When orthorhombic CrCuGeS4 (No. 74) is calculated with r²SCAN, the electron DOS mass mde is 0.69 m_0, the effective density of states in the conduction band at 300 K is 1.4e+19 per cm³, the energy separation to the next conduction band of the same spin is 0.18 eV, the mh* is 0.94 m_0, the density of states effective mass of holes is 1.2 m_0 and the valence-band effective DOS at 300 K is 3.5e+19 per cm³. When trigonal F6HfHg3Te2 (No. 164) is calculated with r2SCAN+rVV10, the electron DOS mass mde is 0.85 m_0, the effective density of states in the conduction band at 300 K is 2e+19 per cm³, the CB1–CB2 separation is 1.06 eV, the mh* is 1.4 m_0, the density of states effective mass of holes is 3.0 m_0 and the valence-band effective DOS at 300 K is 1.3e+20 per cm³. We ran r2SCAN+rVV10 on Rb2GdScS4 (P-3m1) and found that its electron DOS mass mde is 1.8 m_0, its effective density of states in the conduction band at 300 K is 5.9e+19 per cm³, its energy separation to the next conduction band of the same spin is 0.01 eV, its mh* is 1.1 m_0, its density of states effective mass of holes is 3.3 m_0 and its valence-band effective DOS at 300 K is 1.5e+20 per cm³. We ran r²SCAN on Ag4TeO5 (C2/c) and found that its electron DOS mass mde is 0.58 m_0, its effective density of states in the conduction band at 300 K is 1.1e+19 per cm³, its CB1–CB2 separation is 1.15 eV, its mh* is 6.3 m_0, its density of states effective mass of holes is 11 m_0 and its valence-band effective DOS at 300 K is 8.8e+20 per cm³. When triclinic C8H11Cl2O2PPd (No. 2) is calculated with r2SCAN+rVV10, the electron DOS mass mde is 13 m_0, the effective density of states in the conduction band at 300 K is 1.2e+21 per cm³, the CB1–CB2 separation is 0.14 eV, the density of states effective mass of holes is 27 m_0, the valence-band effective DOS at 300 K is 3.6e+21 per cm³ and the VB1–VB2 splitting is 0.01 eV. We ran r²SCAN on Bi2SF4 (P42/mnm) and found that its electron DOS mass mde is 0.20 m_0, its effective density of states in the conduction band at 300 K is 2.2e+18 per cm³, its CB1–CB2 separation is 0.46 eV, its mh* is 0.43 m_0, its density of states effective mass of holes is 1.5 m_0 and its valence-band effective DOS at 300 K is 4.7e+19 per cm³. We ran r2SCAN+rVV10 on monoclinic C7H7Cl2N (No. 14) and found that its electron DOS mass mde is 8.6 m_0, its effective density of states in the conduction band at 300 K is 6.3e+20 per cm³, its CB1–CB2 separation is 0.00 eV, its mh* is 5.0 m_0, its density of states effective mass of holes is 6.6 m_0 and its valence-band effective DOS at 300 K is 4.3e+20 per cm³. When KIrH2Cl8 (P-1) is calculated with r2SCAN+rVV10, the electron DOS mass mde is 6.2 m_0, the effective density of states in the conduction band at 300 K is 3.9e+20 per cm³, the energy separation to the next conduction band of the same spin is 0.05 eV, the mh* is 7.8 m_0, the density of states effective mass of holes is 7.8 m_0 and the valence-band effective DOS at 300 K is 5.5e+20 per cm³. We ran r²SCAN on AgIrS2 (P63/mmc) and found that its electron DOS mass mde is 1.2 m_0, its effective density of states in the conduction band at 300 K is 3.2e+19 per cm³, its CB1–CB2 separation is 1.07 eV, its mh* is 0.79 m_0, its density of states effective mass of holes is 3.3 m_0 and its valence-band effective DOS at 300 K is 1.5e+20 per cm³. When orthorhombic AsCsP2Rb (No. 69) is calculated with r2SCAN+rVV10, the electron DOS mass mde is 0.59 m_0, the effective density of states in the conduction band at 300 K is 1.1e+19 per cm³, the CB1–CB2 separation is 0.34 eV, the mh* is 0.90 m_0, the density of states effective mass of holes is 0.97 m_0 and the valence-band effective DOS at 300 K is 2.4e+19 per cm³. We ran r2SCAN+U on CrMoSiO6 (P42nm) and found that its electron DOS mass mde is 3.0 m_0, its effective density of states in the conduction band at 300 K is 1.3e+20 per cm³, its energy separation to the next conduction band of the same spin is 0.51 eV, its mh* is 2.8 m_0, its density of states effective mass of holes is 4.0 m_0 and its valence-band effective DOS at 300 K is 2e+20 per cm³. We ran r²SCAN on tetragonal AcAg2F8Na (No. 97) and found that its electron DOS mass mde is 23 m_0, its effective density of states in the conduction band at 300 K is 2.8e+21 per cm³, its energy separation to the next conduction band of the same spin is 0.00 eV, its mh* is 29 m_0, its density of states effective mass of holes is 19 m_0 and its valence-band effective DOS at 300 K is 2e+21 per cm³.